Computed values

| Crystal | Space group | Functional | Remark | Calculated band gap [eV] |
|---|---|---|---|---|
| K4Er(P3O9)2Cl·3H2O | #176 | r2SCAN | 4f levels left out | 5.60 |